Calculated properties

When Ru migration by the vacancy mechanism in ZrC (Fm-3m) (on C's site, paired with a vacancy of C) is calculated with optB86b-vdW on r²SCAN geometries (remark: not checked against measurements; activation energies built on it missed their lab check), the barrier to long-range 3D migration is 2.33 eV and the highest saddle-point energy for solute jumps, relative to the most stable solute–vacancy pair is 0.28 eV. When diffusion of the Al self-interstitial in bulk L12 Al3Sc is calculated with r²SCAN (remark: not checked against measurements), the migration barrier E_m is 0.07 eV. When As migration by the interstitial mechanism in monoclinic HfO2 (P21/c) (path: the lowest for long-range travel within one plane, charge -1) is calculated with GGA-PBEsol (remark: not checked against measurements), the diffusion barrier is 1.87 eV, the migration volume (positive if pressure raises the barrier) is 16.8 Å^3, the dE_m/dε for in-plane biaxial strain, (001) plane (ε > 0 in tension) is -78 meV/% and the slope of the hopping barrier versus tensile strain for uniaxial loading along [100] is -115 meV/%. We ran r²SCAN on a W vacancy (VW) in cubic wolfram (Im-3m) (in a larger cell of 250 sites) (remark: this method missed its lab check on diffusion in compounds, but not in pure metals) and found that its diffusion barrier is 1.91 eV. When Pd migration by the vacancy mechanism in NiAl (Pm-3m) (on Ni's site, paired with a vacancy of Ni) is calculated with optB86b-vdW on r²SCAN geometries (remark: not checked against measurements; an upper bound; activation energies built on it missed their lab check), the barrier to long-range 3D migration is 2.45 eV and the highest saddle-point energy for solute jumps, relative to the most stable solute–vacancy pair is 2.33 eV. When He diffusing interstitially in titanium(III) nitride (path: the lowest for long-range travel) is calculated with RPBE (remark: not checked against measurements), the diffusion barrier is 0.67 eV, the migration volume (positive if pressure raises the barrier) is 2.3 Å^3, the biaxial strain sensitivity of the activation energy for migration, (001) plane, tension positive, signed minimum over orientations is -234 meV/%, the strain derivative of the migration barrier for biaxial strain in the (001) plane (tensile positive), maximum over orientations is 28 meV/%, the minimum strain derivative of the migration barrier over orientations, uniaxial stress along [100] (tensile strain positive) is -95 meV/% and the maximum strain derivative of the migration barrier over orientations, uniaxial stress along [100] (tensile strain positive) is 118 meV/%. When vacancy-assisted Al migration in trigonal tantalum heminitride (P-31m) (on Ta's site, paired with a vacancy of Ta) is calculated with RPBE on r²SCAN geometries (remark: not checked against measurements; activation energies built on it missed their lab check), the activation energy for migration within the (001) plane is 3.28 eV, the upper bound on the 3D migration barrier is 3.70 eV and the highest saddle-point energy for solute jumps, relative to the most stable solute–vacancy pair is 0.77 eV. When Ge migration by the interstitial mechanism in HfZrO4 (Pc) (an ordered alloy, path: the lowest for long-range travel along one line, charge +4) is calculated with GGA-PBEsol (remark: not checked against measurements), the diffusion barrier is 2.27 eV. When diffusion of the Si self-interstitial in bulk tetragonal WSi2 is calculated with GGA-PBEsol (remark: the same calculation in r2SCAN missed its lab check), the migration barrier E_m is 0.43 eV. We ran RPBE on the Si adatom on Si-terminated ThSi2-type LaSi2(001) (ideal cut, lowest-energy termination) (remark: the same calculation in r2SCAN missed its lab check on pure metals' adatoms; this ideal face wouldn't be stable in equilibrium) and found that its E_m (faster of two perpendicular surface axes) is 0.85 eV and its E_m (slower of two perpendicular surface axes) is 0.85 eV. When the Al adatom on Al-terminated L10 TiAl(100) (ideal cut, lowest-energy termination) is calculated with RPBE (remark: the same calculation in r2SCAN missed its lab check on pure metals' adatoms; uses lower magnetic states in which it wasn't relaxed), the E_m∥, migration barrier in the [010] direction is 0.19 eV, the E_a of diffusion ∥ [010], formation energy included, stoichiometric crystal at 300 °C is 1.04 eV, the barrier height for migration crosswise to [010] is 0.40 eV and the diffusion activation energy normal to [010], including the defect formation energy, for the stoichiometric crystal at 300 °C is 1.26 eV. When vacancy-assisted Al migration in cubic iridium (Fm-3m) (on Ir's site, paired with a vacancy of Ir) is calculated with RPBE on r²SCAN geometries (remark: not checked against measurements), the barrier to long-range 3D migration is 2.22 eV, the highest saddle-point energy for solute jumps, relative to the most stable solute–vacancy pair is 0.66 eV and the vacancy–solute binding energy, positive for attraction is -0.06 eV. We ran r²SCAN on O diffusing interstitially in cubic titanium(IV) carbide (path: the lowest for long-range travel) (remark: not checked against measurements) and found that its diffusion barrier is 4.38 eV, its migration volume (positive if pressure raises the barrier) is 2.9 Å^3, its dE_m/dε for in-plane biaxial strain, (001) plane (ε > 0 in tension) is -71 meV/% and its slope of the hopping barrier versus tensile strain for uniaxial loading along [100] is -29 meV/%. When Ar diffusing interstitially in 4H-carborundum (P63mc) (path: the lowest for long-range travel within one plane, charge 0) is calculated with GGA-PBEsol (remark: not checked against measurements), the diffusion barrier is 1.98 eV, the migration volume (positive if pressure raises the barrier) is 2.5 Å^3, the dE_m/dε for in-plane biaxial strain, (001) plane (ε > 0 in tension) is -135 meV/%, the minimum strain derivative of the migration barrier over orientations, uniaxial stress along [100] (tensile strain positive) is -63 meV/% and the maximum strain derivative of the migration barrier over orientations, uniaxial stress along [100] (tensile strain positive) is -32 meV/%. We ran RPBE on diffusion of the Al vacancy along the coincidence interface of Al3Sc(111) with Ti-terminated TiN(111) (matched at 1:4 surface cells, rotated by 0°, TiN strained by -3.4% and -3.4%) (remark: the same calculation in r2SCAN missed its lab check; an idealized interface) and found that its barrier height for diffusive migration along [10-1] is 0.98 eV, its barrier height for diffusive migration along [-12-1] is 0.98 eV, its excess migration barrier over bulk for the easiest direction is 0.07 eV and its migration barrier in the easiest direction minus the bulk's, plus the segregation energy is 0.23 eV. We ran GGA-PBEsol on In migration by the vacancy mechanism in Mo (Im-3m) (path: the lowest for long-range travel, on Mo's site, paired with a vacancy of Mo) and found that its diffusion barrier is 1.56 eV. When the Al vacancy on the Al/Au-terminated (10-1) surface of P21/m AuAl (ideal cut, lowest-energy termination, cell with β = 92°) is calculated with r²SCAN (remark: this method missed its lab check on pure metals' adatoms; a lower path may exist; a lower form of the defect may exist; may depend on the cell's size; this ideal face wouldn't be stable in equilibrium), the E_m∥, migration barrier in the [010] direction is 0.36 eV, the E_a of diffusion ∥ [010], formation energy included, stoichiometric crystal at 300 °C is 1.13 eV, the barrier height for migration crosswise to [010] is 1.06 eV and the diffusion activation energy normal to [010], including the defect formation energy, for the stoichiometric crystal at 300 °C is 1.84 eV. We ran RPBE on r²SCAN geometries on vacancy-assisted Mo migration in hexagonal osmium (P63/mmc) (on Os's site, paired with a vacancy of Os) (remark: not checked against measurements) and found that its activation energy for migration within the (001) plane is 2.98 eV, its upper bound on the 3D migration barrier is 3.13 eV and its vacancy–solute binding energy, positive for attraction is -0.01 eV. We ran GGA-PBEsol on F migration by the interstitial mechanism in β-Ga2O3 (C2/m) (path: the lowest for long-range travel along one line, charge -1) (remark: not checked against measurements) and found that its diffusion barrier is 0.44 eV, its migration volume (positive if pressure raises the barrier) is -2.1 Å^3, its dE_m/dε for in-plane biaxial strain, (001) plane (ε > 0 in tension) is 22 meV/% and its slope of the hopping barrier versus tensile strain for uniaxial loading along [100] is 58 meV/%. We ran optB86b-vdW on r²SCAN geometries on vacancy-assisted Cu migration in hexagonal hafnium metal (P63/mmc) (on Hf's site, paired with a vacancy of Hf) (remark: not checked against measurements) and found that its activation energy for migration within the (001) plane is 0.71 eV, its upper bound on the 3D migration barrier is 0.86 eV, its highest saddle-point energy for solute jumps, relative to the most stable solute–vacancy pair is 0.71 eV and its vacancy–solute binding energy, positive for attraction is 0.03 eV. We ran DD-PBE0 on diffusion of the O self-interstitial along the (-111) twin boundary in monoclinic ZrO2 (charge -2) (remark: not checked against measurements; no finite-size charge correction; the two grains differ in potential) and found that its barrier height for diffusive migration along [101] is 1.39 eV, its in-plane migration barrier perpendicular to [101] is 1.39 eV and its excess migration barrier over bulk for the easiest direction is 1.17 eV. We ran GGA-PBEsol on S diffusing interstitially in monoclinic indium gallium zinc oxide (P2/m) (with its cations ordered, path: the lowest for long-range travel along one line, charge 0) (remark: not checked against measurements) and found that its diffusion barrier is 0.57 eV. When Ni on Si's site paired with one Si vacancy in Ni2Si (Pnma) is calculated with RPBE (remark: the same calculation in r2SCAN missed its lab check on diffusion in compounds; a lower path may exist), the activation energy for migration along [100] is 2.03 eV, the total activation enthalpy of diffusion along [100], ΔH_f + ΔH_m, at stoichiometry and 300 °C is 3.71 eV, the migration barrier along c is 2.12 eV and the E_a of diffusion along [001], formation energy included, stoichiometric material at 300 °C is 3.81 eV. We ran HSE06 on r²SCAN geometries on Al diffusing interstitially in hexagonal tantalum diboride (P6/mmm) (remark: not checked against measurements; a hybrid on so coarse a k-mesh is unreliable in a metal) and found that its activation energy for migration within the (001) plane is 3.28 eV.